DFT results

* SnCo₂Mn [Fm3̄m]: TM density of states within about 0.4 eV of the Fermi level 0.403 states/eV per atom, spin polarisation near the Fermi level 61.25 %, largest spin moment on one atom 3.159 μB; vs experimental value: ordered moment = 3.6 μB (L2_1, for Mn)
* pyrite-type PdN₂, Liᵢ[0] defect, 48-atom host supercell: DFT-r2SCAN largest shift of a host atom 0.238 Å
* CoPt3Cu2 [Pmm2], neutral Co vacancy, 36-atom cell, from the pure elements: DFT-PBEsol defect formation energy 1.11 eV
* MgSr₃N [R3̄m]: DFT-r2SCAN lattice constant a 7.580 Å, lattice constant c 9.288 Å